SiF(CH3)2 adsorbed on the Ir(111) surface by rev-vdW-DF2 -> shortest bond from adsorbate Si to surface Ir 2.40 Å, C-Si bond length within the adsorbate 1.88 Å, Si-F bond length within the adsorbate 1.64 Å
PtLa (Cmcm), at the r2SCAN equilibrium geometry, lattice constants ordered a < c < b by HSE06 hybrid DFT -> product ρλ of resistivity and mean free path (constant mean free path, along a) 12.0 ×10⁻¹⁶ Ω m², product ρλ of resistivity and mean free path (constant mean free path, along b) 16.5 ×10⁻¹⁶ Ω m², product ρλ of resistivity and mean free path (constant mean free path, along c) 8.82 ×10⁻¹⁶ Ω m², product ρλ of resistivity and mean free path (constant mean free path, from the conductivity's mean over directions) 11.7 ×10⁻¹⁶ Ω m²
gas-phase dissociation TiF4(thf) → TiF4 + THF, thf: tetrahydrofuran by ωB97M-V//ωB97X-D3(BJ) (remark: not checked against measurements) -> bond dissociation energy at 0 K 0.74 eV
free pair of neutral helium and xenon atoms, lowest state found, φ defined by V(r) = (Z_1Z_2e²/4πε_0r)φ(r) by scalar-relativistic r2SCAN (remark: this method missed its lab check on noble gases' repulsion below 80 eV) -> screening function (2.4 Å apart) 0.000703, screening function (2.6 Å apart) 0.000387, screening function (2.8 Å apart) 0.000209, screening function (3 Å apart) 0.000112, screening function (3.25 Å apart) 5.09e-05
AlH(acac)(a) → AlH(a) + acac(a) on ruthenium(0001), acac: acetylacetonate by harmonic transition-state theory on rev-vdW-DF2 (remark: this method missed its lab check on barriers) -> log10 of the forward rate constant in s⁻¹ (200 °C) -0.7, log10 of the forward rate constant in s⁻¹ (300 °C) 1.4, log10 of the forward rate constant in s⁻¹ (400 °C) 3.0, log10 of the backward rate constant in s⁻¹ (300 °C, per site at unit coverages) 10.4
F/Si(100)-(2×1) (two F per dimer, one on each atom), recoil ejection of SiF from the surface, kick 25° from the outward normal at a random open azimuth to the group SiF as a whole, which has 3 Si-Si bonds to the surface and whose Si lies 1.51 Å below the highest atom, 1.18 nm² cell at 0 K by r2SCAN meta-GGA -> mean length of its Si-Si bonds to the surface (before the kick) 2.37 Å, Si-F bond length within the group (before the kick) 1.61 Å, total Bader charge of the group (before the kick) -0.03 e
α-cristobalite SiO2(101) with 4.9 single silanols per nm², band of the Si-H stretch of SiH2 bonded to two O (2 modes per cell) at the reacting site after the step O-SiH2I* + H2O → O-SiH2(OH)* + HI (earlier: SiH2I2 binds at O-H and loses I as HI), 1.6 nm² cell by r2SCAN+rVV10 (remark: the product may have lower forms) -> mean length of the stretching bonds 1.475 Å, Cartesian force constant between the bond's two atoms (along the bond) 17.2 eV/Å²
N at the asymmetric 82° grain boundary (-1 3 -2)/(-1 0 1) in C54 TiSi2, lowest arrangement found, 4.97 solute atoms per nm², with a the shortest axis and c the longest by r2SCAN meta-GGA (remark: the solute changed the boundary's structure; a lower structure may exist) -> shortest N-Si distance 1.73 Å, mean Bader charge of the N solute atoms -2.19 e, mean Voronoi volume of the N solute atoms 10.8 Å³
reaction CH3C(CH2)CH2* → tmm* + H* on Si-terminated tetragonal MoSi2(112), tmm: trimethylenemethane by harmonic transition-state theory on rev-vdW-DF2 (remark: this method missed its lab check on barriers) -> log10 of the forward rate constant in s⁻¹ (200 °C) 4.4, log10 of the forward rate constant in s⁻¹ (300 °C) 5.9, log10 of the forward rate constant in s⁻¹ (400 °C) 7.0, log10 of the backward rate constant in s⁻¹ (300 °C, per site at unit coverages) 3.2
Pbcn-phase HfO2 with Yb substituting 6.25% of the cations, compensated by O vacancies at 1.56% of O sites, no applied stress, one SQS realization with cell contents Hf30Yb2O63 by r2SCAN+rVV10 (remark: not checked against measurements) -> shortest edge of the pseudocubic cell 4.966 Å, middle edge of the pseudocubic cell 5.185 Å, longest edge of the pseudocubic cell 5.618 Å
gaseous Te(OMe)2⁺, doublet, cation of: dimethoxotellurium by ωB97X-D3(BJ) -> zero-point energy 2.284 eV
amorphous InGaZnO4 of low density (5.24 g/cm³), O atom (bonded to 3 Ga; 3.61 Å from the defect) at interstitial H (charge -1; as a hydroxyl; nearest metals In at 2.6 Å, In at 2.6 Å, Ga at 2.7 Å, Ga at 2.8 Å and In at 2.8 Å) by r2SCAN meta-GGA (remark: not checked against measurements; a learned potential made the glass; metals trap two of the electrons, and in HSE06 such forms are almost never as stable as charge +1; without the cell's charged background, about 0.2 eV higher per unit of positive charge; with the core hole its sign may differ) -> initial-state O 1s binding-energy shift (relative to its element's mean in the defect-free film) 0.07 eV, initial-state O 1s binding-energy shift (relative to the same atom without the defect) -0.56 eV
gas-phase dissociative electron attachment e⁻ + iPrOH → OiPr⁻ + H, parent molecule: isopropanol by PBE0-D3(BJ)//ωB97X-D3(BJ) (remark: not checked against measurements) -> thermochemical threshold energy at 0 K 2.64 eV
P21/c monoclinic phase of Hf0.5Zr0.5O2 with Gd dopants at 12.5% of cation sites and charge-neutralizing O vacancies at 3.12% of sites, εxx = εyy = +2% referred to the polar phase's (001) plane, this phase's own lowest-energy orientation, one SQS realization, Hf14Zr14Gd4O62 by r2SCAN+rVV10 (remark: not checked against measurements; 4f levels left out) -> calculated band gap (counting any defect levels) 4.09 eV
amorphous In2O3, O atom (neighbours In at 2.09 Å (which has 5 O), In at 2.12 Å (6 O), In at 2.17 Å (6 O), In at 2.30 Å (5 O); 2.61 Å from the defect) at interstitial H (charge -1; as H on metal; nearest metals In at 1.9 Å, In at 2.0 Å, In at 2.9 Å, In at 3.1 Å and In at 3.1 Å) by LAK on r2SCAN geometries (remark: such values missed their lab check; a learned potential made the glass; usually not the lowest form at this charge) -> quadrupole coupling C_Q of ¹⁷O -3.23 MHz, field-gradient asymmetry η 0.71
RuSi (Pm-3m), interstitial B, most stable site, B next to 2 Si and 4 Ru by r2SCAN meta-GGA -> shortest B-Si distance 1.86 Å, shortest B-Ru distance 2.13 Å, distance of B from the nearest ideal Si site 1.46 Å
amorphous WO3 with 4.1 OH/nm² (model of the native oxide on W), reaction O-H* + MoOCl4 → O-MoOCl3* + HCl, 1.46 nm² supercell by optB88-vdW//r2SCAN+rVV10 (remark: r2SCAN+rVV10 missed its lab check on barriers; a lower path may exist; one patch of a glass that a learned potential made; the saddle may be that of another motion) -> activation barrier (from the adsorbed state) 0.79 eV, transition-state energy (relative to the separated reactants) -0.23 eV
bare Rh(111) slab, surface Rh atom (bonded to 9 Rh, and to Cl and Mo of the adsorbate; 0.1 Å above the adsorbate-free surface's top heavy atom) beside intact adsorbed MoO2Cl2, adsorption density 1.01 nm⁻² by r2SCAN on r2SCAN+rVV10 geometries (remark: at best metastable, as a reacted form is lower) -> Bader charge of Rh (ground state) -0.05 e, Bader charge of Rh (with the core hole, counting its charge) -0.15 e
In4Sr (I4/mmm), relaxed using the r2SCAN functional by r2SCAN + spin-orbit coupling + Boltzmann transport with a constant mean free path (remark: the same calculation in r2SCAN missed its lab check; so anisotropic that a polycrystal's value can lie far from the mean) -> ordinary weak-field Hall coefficient at 295 K (negative if electron-like) (field along a) 7.74 ×10⁻¹⁰ m³/C, ordinary weak-field Hall coefficient at 295 K (negative if electron-like) (field along c) 16.9 ×10⁻¹⁰ m³/C, ordinary weak-field Hall coefficient at 295 K (negative if electron-like) (averaged over directions) 10.8 ×10⁻¹⁰ m³/C
amorphous In-Ga-Zn-O (In:Ga:Zn = 1:3:6), O atom (neighbours Ga at 1.92 Å (which has 4 O), Zn at 1.99 Å (4 O), Zn at 2.01 Å (4 O), Zn at 2.07 Å (4 O); 2.55 Å from the defect) at an O vacancy (charge +2; the missing O was bonded to 4 Zn; nearest metals Zn at 2.2 Å, Zn at 2.3 Å, Zn at 2.5 Å, Zn at 2.6 Å and Zn at 2.7 Å) by r2SCAN with a full core hole (remark: such values missed their lab check; a learned potential made the glass) -> shift of the onset of the O K-edge absorption (relative to the same atom without the defect) -0.37 eV, shift of the centroid of the O K-edge absorption (relative to the same atom without the defect) 0.07 eV
C40 TaSi2 by r2SCAN+rVV10 -> change in relaxed volume from rev-vdW-DF2's -1.9 %
ordered Hf0.5Zr0.5O2 (Pc), O_i–H_i, alloy with ordered site occupancies, energetically preferred defect structure taken separately for each charge by r2SCAN meta-GGA (remark: not checked against measurements) -> relaxation volume (charge -1, Fermi level at the valence band top) 9.8 Å³, relaxation volume (charge -1, Fermi level at the conduction band bottom) 7.7 Å³, slope of the formation energy with tensile biaxial strain in the (001) plane (charge -1, Fermi level at the valence band top) -106 meV/%, slope of the formation energy with tensile strain under uniaxial stress along [100] (charge -1, Fermi level at the valence band top) -28 meV/%
monoclinic HfO2 (P21/c), S on O's site, charge +3, spin 1/2, on the O site with 3 Hf at a mean 2.08 Å, about C1 symmetry, nucleus: O with 1 S at 1.70 Å and 3 Hf at 2.21 to 2.33 Å, 1.7 Å from the atom with the most spin by HSE06 hybrid DFT (remark: this charge is never the stable one) -> net p spin on the atom (in its PAW sphere) 0.113 electrons
Zr2Si (I4/mcm), Si-rich by 0.2 at.% by r2SCAN + dilute-defect thermodynamics (remark: this method missed its lab check on diffusion in compounds) -> effective activation energy at 300 °C of diffusion by the Si vacancy, formation plus migration (along c) 5.79 eV, effective activation energy at 300 °C of diffusion by the Zr vacancy, formation plus migration (along c) 4.74 eV, effective activation energy at 300 °C of diffusion by the Zr antisite-vacancy pair, formation plus migration (along c) 11.82 eV, effective activation energy at 300 °C of diffusion by the divacancy, formation plus migration (along c) 7.55 eV, effective activation energy at 300 °C of diffusion by the Si interstitial, formation plus migration (along c) 2.74 eV, effective activation energy at 300 °C of diffusion by the Zr interstitial, formation plus migration (along c) 7.68 eV
amorphous SiOₓ with x = 1.5 (modelled as Si44O66), reaction Si-O + H2O → Si-OH + H-O of one molecule with one Si-O bond, at one 1.64 Å bond picked as typical, with the attacked Si bonded to 4 O, and the leaving O to 2 Si at an angle of 124° to the bond, before the molecule comes by r2SCAN+rVV10 (remark: the glass is a bond-switching model) -> Bader charge of the attacked Si 3.25 e, Bader charge of the leaving O -1.64 e
Mo on the Ni site at the (110) twin boundary in MnP-type NiSi, areal solute density 2.94 atoms/nm² by LAK + Landauer transport (remark: the same calculation in r2SCAN missed its lab check on pure metals' clean boundaries; may not be converged) -> specific resistance added to the clean boundary's 0.77 fΩ m², specific resistance 1.96 fΩ m², mean electron reflection probability 54.0 %, Landauer conductance per area 0.2755 ×10¹⁵ S/m²
O vacancy close to the GaN(0001)/Al2O3 interface, 2.7 Å into the amorphous Al2O3 from interface 1, the Ga face, (0001), of GaN against Al2O3, total charge 0, reaction: the O vacancy + H2 → 2 H on its cations by HSE06 hybrid DFT (remark: one path at one site in one model; the reactants have a lower arrangement; not checked against measurements) -> energy of the initial state relative to the neutral site alone and H2 in the gas 0.81 eV
tetragonal (P42/nmc) Hf0.75Zr0.25O2 with Sr on 6.25% of the cation sites and compensating vacancies on 3.12% of the O sites, stress-free, one quasi-random Hf23Zr7Sr2O62 cell by r2SCAN meta-GGA (remark: the same calculation in r2SCAN+rVV10 missed its lab check; the tetragonal cell is distorted, and is tetragonal only on average; linear only in small fields) -> mean static permittivity (at fixed strain) 30.2, lowest principal static permittivity (at fixed strain) 28.3, middle principal static permittivity (at fixed strain) 29.6, highest principal static permittivity (at fixed strain) 32.9
a Si dangling bond (backed by one Ge, one O and one Si) near the interface of HfO2/SiO2 on Si0.75Ge0.25(001) strained to Si, 0.6 Å into the Si0.75Ge0.25 from interface 1, the upper (001) face of Si0.75Ge0.25 against SiO2, total charge 0, reaction: Si-H + H2O → Si-OH + H2 by HISS + transition-state theory with a kT/h prefactor (remark: one path at one site in one model; the products have a lower arrangement; not checked against measurements) -> log10 of the zero-point-corrected reverse rate per second (at 125 °C) -9.7, log10 of the zero-point-corrected reverse rate per second (at 400 °C) -0.2
alpha-Al2O3 (R-3c), K on Al's site, charge -2, K relaxed off the site, no free-carrier scattering, 1e20 defects/cm³ by r2SCAN + T-matrix and Boltzmann transport (remark: this method missed its lab check on dopants that give free carriers) -> mean phonon-defect scattering rate from the mass change alone (2 THz) 0.015 ns⁻¹, mean phonon-defect scattering rate from the mass change alone (3 THz) 0.086 ns⁻¹, mean phonon-defect scattering rate from the mass change alone (4 THz) 0.33 ns⁻¹, mean phonon-defect scattering rate from the mass change alone (6 THz) 3.5 ns⁻¹, mean phonon-defect scattering rate from the mass change alone (8 THz) 19 ns⁻¹, mean phonon-defect scattering rate from the mass change alone (12 THz) 15 ns⁻¹
third transition state in the aqueous cleavage of the B-O bond of B(OH)2-OSi(OH)3 (a cluster model of borosilicate glass) by water (helped by NH4⁺), 3 further explicit waters, etchant at 1 mol/L, associative path; at this point: B-O breaks and H transfer by B3LYP-D4/C-PCM -> B-O distance (bond to the leaving group) 1.617 Å, magnitude of the imaginary frequency 606 cm-1
clean TiN(100) surface, bis(cyclopentadienyl)ruthenium adsorbed on a full inhibitor layer of bis(dimethylamino)dimethylsilane (bound by SiMe2(NMe2)2 → SiC4H12N* + C2H6N*; 1.1 per nm²), less one molecule per cell,, surface cell area 1.78 nm², p = 10 Pa by transition-state theory on r2SCAN+rVV10 (remark: not checked against measurements; with estimated vibrations) -> log10 of the equilibrium fractional coverage by the intact molecule, ignoring reactions (250 °C) -5.1